DFT results

Task: estimate the RPBE on rescaled r2SCAN geometries result for the C_i–P_Mo defect pair in Mo (space group Im-3m, cubic) (108-site supercell, pair separation 3.54 Å, 2 common host neighbors, C coordinated by 6 Mo) (remark: not checked against measurements; the interaction reaches far, so further shells and periodic images may matter).
Answer: binding energy of the complex (positive if association is favoured) 0.107 eV